Calculated properties

Compound	Case	Theory	Remark	Molecular adsorption energy (negative if bound) [eV]
amorphous HfO2 with 6.7×10¹⁴ OH/cm²	HfCl4 adsorbed on a full inhibitor layer of pivalic acid (bound by tBuCOOH + OH* → C5H9O2* + H2O; 3.3 per nm²), A = 1.19 nm² per cell	HSE06-D3(BJ)//r2SCAN+rVV10	not checked against measurements; it binds more strongly between the inhibitors; one patch of a glass that a learned potential made	-0.55
bare Cu(111) surface	HfCl4 adsorbed on a full inhibitor layer of butanoic acid (bound by nPrCOOH → C4H7O2* + ½ H2; 6.1 per nm²), A = 1.48 nm² per cell	rev-vdW-DF2//r2SCAN+rVV10	not checked against measurements	-0.33
bare Ru(0001)	tetrakis(dimethylamido)hafnium adsorbed on a full inhibitor layer of benzenethiol (bound by PhSH → C6H5S* + ½ H2; 1.9 per nm²), less one molecule per cell,, 1.57 nm² cell	rev-vdW-DF2//r2SCAN+rVV10	not checked against measurements; the inhibitors move aside, over an unknown barrier	-2.14
amorphous WO3 with 4.1 OH per nm² (a model of tungsten's native oxide)	HfCl4 adsorbed on a full inhibitor layer of butylphosphonic acid (bound by BuPO3H2 + OH* → PC4H10O3* + H2O; 1.4 per nm²), 1.46 nm² cell	HSE06-D3(BJ)//r2SCAN+rVV10	not checked against measurements; one patch of a glass that a learned potential made; the adsorbed precursor has a lower state, perhaps behind a barrier	-1.28
bare Co(0001) surface	H2O adsorbed on a full inhibitor layer of 3-hexyne (bound by hexyne → C6H9* + ½ H2; 3.4 per nm²), A = 1.47 nm² per cell	RPBE//r2SCAN+rVV10	r2SCAN+rVV10 missed its lab check on layers' densities and losses	0.08
clean (100) surface of TiN	MoCl5 adsorbed on a full inhibitor layer of butanoic acid (bound by nPrCOOH → C4H7O2* + ½ H2; 5.6 per nm²), less one molecule per cell,, A = 1.78 nm² per cell	optB88-vdW//r2SCAN+rVV10	not checked against measurements; it binds more strongly between the inhibitors; the adsorbed precursor is ionized, so this holds only at about one per cell	-1.88
amorphous SiO2 with 4.1×10¹⁴ OH/cm²	(cyclopentadienyl)tris(dimethylamido)hafnium adsorbed on a full inhibitor layer of (dimethylamino)dimethyl(octyl)silane (bound by SiMe2(nOct)(NMe2) + H* → SiC10H23* + C2H7N; 2.8 per nm²), A = 1.45 nm² per cell	rev-vdW-DF2//r2SCAN+rVV10	not checked against measurements; one patch of a glass that a learned potential made; the slab has a lower form	-0.99
bare Pt(111) surface	tetrakis(dimethylamido)hafnium adsorbed on a full inhibitor layer of acetic acid (bound by AcOH → C2H3O2* + ½ H2; 7.2 per nm²), A = 1.67 nm² per cell	rev-vdW-DF2//r2SCAN+rVV10	not checked against measurements	-0.46
amorphous Al2O3 with 7.2×10¹⁴ OH/cm²	bis(acetylacetonato)dioxomolybdenum adsorbed on a full inhibitor layer of acetic acid (bound by AcOH + OH* → C2H3O2* + H2O; 5.4 per nm²), less one molecule per cell,, A = 1.11 nm² per cell	HSE06-D3(BJ)//r2SCAN+rVV10	not checked against measurements; one patch of a glass that a learned potential made; the reference layer relaxed to a lower form; the slab has a lower form	-1.21
bare Mo(110) surface	H2 adsorbed on a full inhibitor layer of butanoic acid (bound by nPrCOOH → C4H7O* + O* + ½ H2; 3.9 per nm²), A = 1.54 nm² per cell	optB88-vdW//r2SCAN+rVV10	r2SCAN+rVV10 missed its lab check on layers' densities and losses	0.12
Si0.5Ge0.5(100) with Si-OH and Ge-H on every dimer, zigzagging between the two sides of the row	Mo(CO)6 adsorbed, A = 1.22 nm² per cell	HSE06-D3(BJ)//r2SCAN+rVV10	not checked against measurements; one random arrangement of the alloy	-0.69
bare W(110) surface	triethylaluminium adsorbed on a full inhibitor layer of aniline (bound by aniline → C6H6N* + ½ H2; 2.7 per nm²), less one molecule per cell,, A = 1.48 nm² per cell	rev-vdW-DF2//r2SCAN+rVV10	not checked against measurements	-1.71
Si(100)-(2×1), with one H on each dimer atom	bis(cyclopentadienyl)nickel adsorbed, 1.18 nm² cell	r2SCAN+rVV10	not checked against measurements	-0.49
AlN(0001), with NH2 on three in four of the top Al atoms and NH3 on the rest, carrying the product of N-H* + MoO2(acac)2 → N-MoO(OH)(acac)2*	H2 adsorbed, A = 1.00 nm² per cell	rev-vdW-DF2//r2SCAN+rVV10	not checked against measurements; the polar slab has an unscreened field; the precursor's own reaction is doubtful; the reference surface relaxed to a lower form	-0.13
amorphous InGaZnO4 with 6.9×10¹⁴ OH/cm²	(1-ethyl-1,4-cyclohexadiene)(ethylbenzene)ruthenium adsorbed, A = 1.16 nm² per cell	rev-vdW-DF2//r2SCAN+rVV10	not checked against measurements; crowded by its periodic images; one patch of a glass that a learned potential made; the slab has a lower form	-1.03
clean distorted cubic-phase TaN(100)	MoCl5 adsorbed on a full inhibitor layer of butylphosphonic acid (bound by BuPO3H2 → PC4H10O3* + ½ H2; 5.2 per nm²), less one molecule per cell,, A = 1.54 nm² per cell	optB88-vdW//r2SCAN+rVV10	not checked against measurements; its electronic state is in doubt; the adsorbed precursor is ionized, so this holds only at about one per cell; the ideal slab's distortion is peculiar to this cell; the reference layer relaxed to a lower form	-2.28